r2SCAN gives Ga2Hf6Pd [P-62m, #189] a N(E_F) of 0.73 per eV per atom.
r2SCAN predicts that AcAg2 [P6/mmm, #191] has a N(E_F) of 0.54 per eV per atom.
r2SCAN predicts that NiPt2Rh [P4/mmm, #123] has a N(E_F) of 1.22 per eV per atom.
r2SCAN gives C15 ZrCo2 [Fd-3m] a N(E_F) of 0.63 per eV per atom.
r2SCAN+rVV10 gives Ba3Bi3Pd2 [Cmcm, #63] a N(E_F) of 0.35 per eV per atom.
r2SCAN predicts that CaNi2P4 [I4/mmm, #139] has a N(E_F) of 0.25 per eV per atom.
r2SCAN predicts that Mg7Ni5Y [Imm2, #44] has a N(E_F) of 0.49 per eV per atom.
r2SCAN predicts that Ca3Pt3In [Cmcm] has a N(E_F) of 0.36 per eV per atom.
r2SCAN gives GeTa2 [Pnma, #62] a N(E_F) of 0.33 per eV per atom.
r2SCAN predicts that SrY3Zn4 [P4/mmm, #123] has a N(E_F) of 0.75 per eV per atom.
r2SCAN predicts that Cr5Rh6Sn [Immm, #71] has a N(E_F) of 0.82 per eV per atom.
r2SCAN predicts that PVZr [P4/nmm, #129] has a N(E_F) of 0.60 per eV per atom.
r2SCAN+rVV10 gives BiSb3 [Pmm2, #25] a N(E_F) of 0.069 per eV per atom.
r2SCAN gives CoCuInSc [F-43m, #216] a N(E_F) of 0.43 per eV per atom.
r2SCAN+rVV10 gives ordered TiSe0.5S1.5 [R-3m, #166] a N(E_F) of 0.068 per eV per atom.
r2SCAN gives BaCa2CoLa [P4/mmm, #123] a N(E_F) of 0.55 per eV per atom.